Computed values

| crystal | symmetry | system | functional | result | experimental value |
|---|---|---|---|---|---|
| Zn2PdO3 | P42/mmc | - | HSE06 | calculated band gap 2.04 eV | - |
| BeCo3Si4 | R-3m | - | r2SCAN | Allen-Dynes logarithmic average frequency ω_ln calculated with the r2SCAN functional 27.0 meV; ξ_clean (r²SCAN) 1288 nm; r2SCAN-calculated λ × mean-squared phonon energy 433 meV² | - |
| HgAuCu | F-43m | - | r²SCAN+rVV10 | D_calc 13.80 g/cc; formation energy with respect to competing phases 159 meV atom⁻¹; E_coh 2.77 eV per atom; total DOS at the Fermi energy 0.30 per eV per atom | - |
| Nb2TiC3 | I4/mmm | - | r2SCAN | r2SCAN superconducting gap anisotropy on the Fermi surface 59 %; ξ_clean (r²SCAN) 74 nm; λ_L (clean limit, r2SCAN) 40 nm; r2SCAN-calculated λ × mean-squared phonon energy 1310 meV²; Allen-Dynes logarithmic average frequency ω_ln calculated with the r2SCAN functional 32.1 meV; thermodynamic critical field μ₀H_c(T = 0 K) 86 mT | - |
| zinc-blende GaAs | F-43m | - | an optimally tuned hybrid (PBE-based, with a spin-orbit correction) | calculated E_g,dir − E_g,fund (OT hybrid functional) 0.00 eV | - |
| W6FeO12 | R3 | - | r2SCAN | bulk modulus B 129 GPa | - |
| GaLaN2 | Pna2_1 | - | r2SCAN | high-frequency dielectric constant ε_∞ 6.76; lowest optical phonon frequency at Γ 57 cm-1; maximum phonon frequency ω_max at Γ (with NAC) 679 cm-1; mean wavenumber of the polar vibrational modes 221 cm-1 | - |
| CdMgSb2 | P2_1/c | - | r²SCANh | calculated band gap 1.12 eV | - |
| Cd2Zn3InGa4As5S5 | Pm | - | r2SCAN | cell volume per atom 22.8 A^3/atom | - |
| BaN4 | Pnma | - | r2SCAN | bulk modulus B 28 GPa | - |
| Sn2Al2O7 | Fd-3m | - | r2SCAN | calculated band gap 1.03 eV | - |
| Mg3As2 | Fdd2 | - | DD-r²SCANH with spin-orbit coupling | calculated band gap 1.94 eV | Mg3As2 (cubic, Ia-3): band gap = 2.6 eV |
| La3Ca2GeAs2N | Cmcm | (011)-oriented surface | r2SCAN | work function 2.55 eV | - |
| ScTi2B4C | R-3m | - | PBEsol | electron-phonon resistivity at 300 K 8.6 μΩ-cm | - |
| Ba2ZnF6 | I4/mmm | - | r2SCAN | D_calc 5.56 g/cc; formation energy with respect to competing phases 4 meV atom⁻¹; E_coh 4.87 eV per atom | - |
| AlSbO4 | Cmmm | temperature: 300, grain: 20 | Boltzmann equation in r²SCAN | orientation-averaged phonon thermal conductivity at 300 K from r²SCAN Boltzmann transport calculations 44.89 W/(m·K); lattice thermal conductivity along the least conductive direction at 300 K (BTE, r2SCAN) 28.44 W/(m·K); κ_L anisotropy (max/min) at 300 K from the r²SCAN phonon BTE 2.06; mean relative phonon linewidth at 300 K (BTE, r2SCAN) 0.70 %; wave-like tunneling fraction of the lattice thermal conductivity at 300 K from the Boltzmann transport equation with r2SCAN 1.00 %; mean phonon thermal conductivity κ_ph at 300 K and 20 nm grain size calculated with the r2SCAN functional 12.6 W/(m·K) | - |